Task: estimate the r2SCAN result for LuAgSe2 (P-42_1m, #113).
Answer: density 7.79 g/cm³, energy above competing phases 5 meV/atom and cohesive energy 4.42 eV/atom
Measurements on LuAgSe2 (orthorhombic, AgErSe2 type, P212121) find a density of 7.64 g/cm³ (X-ray density).

Q: What does r2SCAN+rVV10 give for K2CuBAs2 (C2/m)?
A: The density is 3.11 g/cm³, the energy above competing phases is 282 meV/atom and the cohesive energy is 3.20 eV/atom.

Q: What does r2SCAN give for ThZr(CN2)N2 (P4mm, #99)?
A: The density is 5.39 g/cm³, the energy above competing phases is 34 meV/atom and the cohesive energy is 6.75 eV/atom.

Task: estimate the r2SCAN result for Th3Ge2 (P4/mbm).
Answer: density 10.50 g/cm³, energy above competing phases -4 meV/atom, cohesive energy 5.87 eV/atom and states at Fermi level 0.83 per eV per atom
Measurements on it find a density of 10.48 g/cm³ (tetragonal).

Task: estimate the r2SCAN result for ZrMo3P4 (P-6m2, #187).
Answer: density 6.79 g/cm³, cohesive energy 5.38 eV/atom and states at Fermi level 0.364 per eV per atom

Task: estimate the r2SCAN+rVV10 result for LuAl3C3 (P6_3/mmc, #194).
Answer: density 5.75 g/cm³, energy above competing phases -87 meV/atom and cohesive energy 6.05 eV/atom

Task: estimate the r2SCAN+rVV10 result for antimony telluroiodide (F-43m, #216).
Answer: density 5.52 g/cm³, energy above competing phases 13 meV/atom and cohesive energy 2.50 eV/atom
As measured, SbTeI (orthorhombic) has a density of 5.96 g/cm³ (X-ray density).

Q: What does r2SCAN give for LiCu2AlP2 (P-3m1, #164)?
A: The density is 4.16 g/cm³, the cohesive energy is 3.54 eV/atom and the states at Fermi level is 0.136 per eV per atom.

Task: estimate the r2SCAN result for BaThO3 (Pnma).
Answer: density 7.58 g/cm³, energy above competing phases 10 meV/atom and cohesive energy 6.93 eV/atom
Measurements on BaThO3 (phase not stated) find a density of 7.66 g/cm³ (given as specific gravity).

Q: What does r2SCAN+rVV10 give for NaSrAu2Sb2 (P-3m1, #164)?
A: The density is 7.77 g/cm³, the energy above competing phases is 43 meV/atom, the cohesive energy is 3.37 eV/atom and the states at Fermi level is 0.61 per eV per atom.

Task: estimate the r2SCAN result for aluminum oxyhydroxide (Pmn2_1, #31).
Answer: density 3.53 g/cm³ and energy above competing phases 19 meV/atom
When it is measured, the density is 3.533 g/cm³ (δ).

Task: estimate the r2SCAN+rVV10 result for KLiBe2F6 (P4_2/nnm, #134).
Answer: density 1.53 g/cm³, energy above competing phases 76 meV/atom and cohesive energy 4.90 eV/atom

Task: estimate the r2SCAN result for LiCuZn2 (Pmma).
Answer: density 6.39 g/cm³, cohesive energy 2.24 eV/atom and states at Fermi level 0.24 per eV per atom

Task: estimate the r2SCAN result for Hg3(SCN)Cl2 (I4/mmm, #139).
Answer: density 6.18 g/cm³, energy above competing phases 168 meV/atom and cohesive energy 2.67 eV/atom

Q: What does r2SCAN+rVV10 give for strontium bromate (Fdd2, #43)?
A: The density is 4.00 g/cm³, the energy above competing phases is 77 meV/atom and the cohesive energy is 3.22 eV/atom.

Task: estimate the r2SCAN result for PbPa2ZrO8 (I-4, #82).
Answer: density 9.11 g/cm³, energy above competing phases 71 meV/atom and cohesive energy 7.02 eV/atom